* Si(111) surface terminated by one H per top-layer Si, after replacement of 5.2 per nm² of the H by Br, one impact of a neutral 25 eV Ar atom, straight down the normal, aimed 0.73 Å off the Br atom sitting 2.2 Å above the top and 0.72 Å off the Si atom at the top, slab at 0 K: DFT (r2SCAN) (remark: not checked against measurements; one trajectory, not a mean) total-energy difference, final state (relaxed slab, departed species at rest) minus initial state (undisturbed slab, free projectile) 4.48 eV